With r²SCAN, we obtain for orthorhombic NiCuAuZn intermetallic (space group #47) a ħω_p (intraband, unscreened) of 5.46 eV, a lowest bare plasma energy over all polarisations of 4.13 eV, a −ε<sub>1</sub>/ε<sub>2</sub> at 633 nm of 0.22, a solar absorptance at zero transmittance of 34 %, a visible transmittance T<sub>vis</sub> at a film thickness of 10 nm of 19 % and a width of the photon-energy range with hyperbolic dispersion of 0.00 eV.

With r²SCAN+rVV10, we obtain for GaGeS (space group R-3m) an in-plane electron effective mass m*<sub>ab</sub> of 0.18 mₑ and a c-axis electron effective mass of 0.17 mₑ.

Calculations on cubic Zr<sub>6</sub>AuSn intermetallic (space group #200) with r²SCAN (remark: metallic, and in good metals electrons carry most of the heat) yield an electronic thermal conductivity from the Wiedemann–Franz law at room temperature of 19 W/mK, a Pugh ratio (K/G) of 1.78, a longitudinal speed of sound of 4.90 km/s, a transverse wave speed c<sub>T</sub> of 2.78 km/s, a Debye sound velocity v<sub>D</sub> of 3.09 km/s, a Debye temperature (Θ<sub>D</sub>) of 330 K and a minimum lattice thermal conductivity of 0.75 W/mK.

With r²SCAN, we obtain for trigonal barium strontium copper phosphide (BaSrCu<sub>2</sub>P<sub>2</sub>) (space group #164) an optical absorption per unit volume of a small spherical particle in water between 400 and 700 nm of 10 μm²/μm³ and an optical absorption per unit volume of a small spherical particle in water between 700 and 1350 nm of 1.2 μm²/μm³.

With r²SCAN, we obtain for orthorhombic SrLa<sub>3</sub>Co intermetallic (space group #65) an average Bader charge of Sr of 0.82 e, an average Bader charge of La of 0.31 e and an average Bader charge of Co of -1.75 e.

Calculations on trigonal potassium hexafluoropalladate(IV) (K<sub>2</sub>PdF<sub>6</sub>) (space group #164) with GW (G0W0@r²SCAN) yield a computed lowest direct bandgap of 6.26 eV, a quasiparticle weight at the valence band maximum of 0.77, a Z factor at the conduction band edge of 0.79, a computed band gap in the presence of spin-orbit coupling of 6.22 eV and a computed minimum direct band gap with spin-orbit coupling of 6.24 eV.

With r²SCAN+rVV10, we obtain for triclinic C<sub>10</sub>H<sub>8</sub>CuN<sub>2</sub>O<sub>6</sub>V<sub>2</sub> (space group #2) an energy above the convex hull of 198 meV/atom, a crystal binding energy relative to isolated atoms of 5.37 eV/atom and a D<sub>calc</sub> of 2.32 g cm⁻³.

With r²SCAN, we obtain for cubic rubidium cadmium fluoride (Rb<sub>3</sub>Cd<sub>4</sub>F<sub>12</sub>) (space group #229) a Cd 4d partial density of states at the Fermi level per eV per Cd atom of 0.38 and a F 2p partial density of states at the Fermi level per eV per F atom of 0.37.

With r²SCAN+U, we obtain for cubic barium magnesium iron oxide (Ba<sub>2</sub>MgFeO<sub>6</sub>) (space group #225) a stiffness coefficient c<sub>11</sub> of 198 GPa, a stiffness coefficient c<sub>12</sub> of 90.4 GPa and a stiffness coefficient c<sub>44</sub> of 82.1 GPa.

Calculations on rhombohedral calcium silver silicide (Ca<sub>2</sub>AgSi) (space group #160) with r²SCAN+rVV10 yield a volume scaling exponent of the magnetic moment of -1.27 and a B of 25.4 GPa.

Calculations on monoclinic OsSeS (space group #14) with r²SCAN yield an energy above the convex hull of 31 meV/atom, a crystal binding energy relative to isolated atoms of 4.89 eV/atom, a D<sub>calc</sub> of 9.79 g cm⁻³ and an energy of formation including the spin-orbit interaction of -0.342 eV/atom.

With r²SCAN+U+rVV10, we obtain for KCu2MnCl6 (space group C2/c) a local magnetic moment on Cu of -0.34 Bohr magnetons and a local magnetic moment on Mn of 4.27 Bohr magnetons.